* ordered Ga0.875Al0.125N in P3m1, (0001) biaxial strain, ε = +2%: DFT-PBEsol out-of-plane strain normal to (0001) -0.966 %
* Zn2TiSnO6 in R3, uniaxial strain ε = +1% along [0001]: DFT-PBEsol (remark: doubtful) hole conductivity effective mass (directional harmonic mean) 2.631 m0